WCl5 on GaN(0001) with 75% of top Ga sites capped by OH and 25% by H2O, coverage 0.95 per nm², reacted: split into WOCl4 (with O from the surface, unbound) and Cl (on Ga), 1 W-Cl bond opened | ωB97M-V//r2SCAN+rVV10 (remark: not checked against measurements; the slab has an unscreened polarization field; the surface is metastable, as it has a lower form; other products may be lower) | adsorption energy of the reacted state relative to the gas-phase molecule (negative if exothermic) -2.42 eV